Computed values

Q: What does r2SCAN+rVV10 give for a C atom (bonded to 3 H and C; one of 2 alike) of intact adsorbed acetylacetone (enol) on fluorinated monoclinic HfO2(001), with 7.6 bridging F per nm² (coverage 0.95 per nm²) (remark: one of several forms of this termination; the surface is metastable, as it has a lower form)?
A: The bond length C-H is 1.09 Å, the bond length C-C is 1.49 Å and the height above the adsorbate-free surface's top heavy atom is 2.1 Å.